DFT results

The reaction O-SiH2(NEt2)* + H2 → O-SiH3* + HNEt2 (co-reactant's ligand exchange; following O-H* + SiH2(NEt2)2 → O-SiH2(NEt2)* + HNEt2; the grafted Si is bonded to one O of the surface) on α-cristobalite SiO2(101) with 4.9 single silanols per nm² (1.63 nm² cell) was studied in r²SCAN+rVV10 (remark: charges from the smooth valence density), where its atoms-in-molecules (Bader) charge on the reacting silicon in the activated complex equals 2.85 e and its atoms-in-molecules (Bader) charge on the reacting nitrogen in the activated complex equals -1.44 e.